Calculated properties

Formula & Case & Theory & Remark & Core-level Ir 4f7/2 binding energy (from the Fermi level, calibrated to one measured line) [eV] & Core-level Ir 4f7/2 binding-energy shift (relative to the substrate's own line) [eV] \\
\hline
O-covered Ir(111) (0.25 ML, fcc sites, 2×2) & surface Ir atom (bonded to H and 9 Ir; 1.2 Å below the adsorbate-free surface's top heavy atom) beside reacted AlH3(NMe3) (split into C3H11AlN (on Ir and O) and H (on Ir)), coverage 0.98 × 10¹⁴ cm⁻² & RPBE ΔSCF on r²SCAN+rVV10 geometries & its lab check passed, but had no case like this; other products may be lower & 60.44 & -0.36 \\